DFT (r2SCAN) run on Zr6NO in P-31c, neutral Zr vacancy, 32-atom cell finished: avg. 1NN radial relaxation around the defect (+ outward, − inward) = 0.174 angstrom, max. displacement of host atoms = 0.206 angstrom
hybrid DFT (HSE06) run on Ca2Pd6Si (0001) in R-3m, #166, 15.1 Å film (remark: doubtful: it includes the strain energy of another functional's geometry) finished: surface energy per unit area = 1.21 J m-2